{"formula": "YNiCu2", "sg": "#160", "xc": "r2SCAN", "average volume of yttrium atoms by Bader partitioning [Å^3]": 16.0, "average volume of nickel atoms by Bader partitioning [Å^3]": 16.9, "average volume of copper atoms by Bader partitioning [Å^3]": 16.2}
{"formula": "MgNiAu6", "sg": "#123", "xc": "r2SCAN", "3d-projected local density of states at the Fermi level per eV per nickel atom": 0.97, "5d-projected local density of states at the Fermi level per eV per gold atom": 0.086}
{"formula": "CsTlCO3", "sg": "#12", "xc": "r2SCAN", "energy above hull (E_hull) [meV/atom]": 0.0, "cohesive energy of the solid [eV atom⁻¹]": 4.71, "theoretical density [g/cm³]": 5.10, "spin-orbit-corrected formation energy per atom [eV atom⁻¹]": -1.539}
{"formula": "RhPd2In6", "sg": "#164", "xc": "r2SCAN", "atomic volume [Å³ per atom]": 21.5}
{"formula": "BaAu3As", "sg": "#107", "xc": "r2SCAN", "Re(ε) at 633 nm": 2.4, "imaginary permittivity ε″ at 633 nm": 17}
{"formula": "PbDyAgCl6", "sg": "#163", "xc": "r²SCAN+rVV10", "ΔE_f [eV atom⁻¹]": -1.81}
{"formula": "Mo3Ir5", "sg": "#38", "xc": "r2SCAN", "stiffness matrix element C44 [GPa]": 193, "stiffness matrix element C55 [GPa]": 188, "stiffness matrix element C66 [GPa]": 189}
{"formula": "Y14ScMg", "sg": "Amm2", "xc": "r2SCAN", "Y 4d orbital occupancy per atom": 2.1, "E_F-referenced center of mass of the occupied Y 4d partial DOS [eV]": -0.95, "Sc 3d orbital occupancy per atom": 1.6, "E_F-referenced center of mass of the occupied Sc 3d partial DOS [eV]": -0.87}
{"formula": "Bi2NiRuO6", "sg": "#14", "xc": "r²SCAN+U", "electron effective mass [m_e]": 9.50}
{"formula": "Ca3Zn4", "sg": "#63", "xc": "r2SCAN", "3d-projected local density of states at the Fermi level per eV per calcium atom": 0.65, "3d-projected local density of states at the Fermi level per eV per zinc atom": 0.007}
{"formula": "InSn2Sb3", "sg": "I4/mmm", "xc": "r²SCAN+rVV10", "5s-projected local density of states at the Fermi level per eV per indium atom": 0.10, "5p-projected local density of states at the Fermi level per eV per indium atom": 0.21, "5s-projected local density of states at the Fermi level per eV per tin atom": 0.11, "5p-projected local density of states at the Fermi level per eV per tin atom": 0.26, "5s-projected local density of states at the Fermi level per eV per antimony atom": 0.033, "5p-projected local density of states at the Fermi level per eV per antimony atom": 0.58}
{"formula": "SrY2Ag3", "sg": "#123", "xc": "r2SCAN", "shear elastic modulus [GPa]": 22.0, "modulus of elasticity [GPa]": 58.2, "Poisson ratio": 0.32, "theoretical density [g/cm³]": 6.39, "K [GPa]": 54.3, "elastic anisotropy (universal index)": 0.21}